* ordered In0.5Al0.5Sb in R3m, (11-20)-oriented surface, 4.4 Å thick layer: GGA-PBEsol γ_surf 0.47 J m-2